Simulation summary

r2SCAN + T-matrix and Boltzmann transport run on zinc-blende SiC, vanadium incorporated on the silicon sublattice, q = +1, no scattering by free electrons or holes (remark: this method missed its lab check on dopants that give free carriers; the defect's scattering is probably a little low; may not be converged in the phonon mesh) finished: threshold defect concentration (lowering the lattice thermal conductivity at 300 K by 10%) = 7.7e+18 cm⁻³, threshold defect concentration (lowering the lattice thermal conductivity at 300 K by 50%) = 1.6e+20 cm⁻³
HSE06 (partly with r2SCAN force constants) + T-matrix and Boltzmann transport run on ZnInGaO₄ [No. 160], Au_Ga center, ordered supercell, charge state 0, isotropic average (remark: the same calculation in r2SCAN missed its lab check; the real, disordered material conducts heat much less well) finished: threshold defect concentration (lowering the lattice thermal conductivity at 300 K by 10%) = 1.6e+19 cm⁻³, threshold defect concentration (lowering the lattice thermal conductivity at 300 K by 50%) = 3.7e+20 cm⁻³
PBEsol (partly with r2SCAN force constants) + T-matrix and Boltzmann transport run on diamond (C), Naᵢ center, q = +1, no scattering by free electrons or holes (remark: the same calculation in r2SCAN missed its lab check on dopants that give free carriers; from a small supercell, whose images affect the defect strongly) finished: threshold defect concentration (lowering the lattice thermal conductivity at 300 K by 10%) = 1.3e+18 cm⁻³, threshold defect concentration (lowering the lattice thermal conductivity at 300 K by 50%) = 1.8e+19 cm⁻³
r2SCAN + T-matrix and Boltzmann transport run on β-Ga₂O₃ [No. 12], Ta_Ga center, octahedrally coordinated Ga site, q = +2, without phonon-carrier scattering, orientation-averaged (remark: this method missed its lab check on dopants that give free carriers; the defect's scattering is probably a little low) finished: threshold defect concentration (lowering the lattice thermal conductivity at 300 K by 10%) = 2.3e+19 cm⁻³, threshold defect concentration (lowering the lattice thermal conductivity at 300 K by 50%) = 4.4e+20 cm⁻³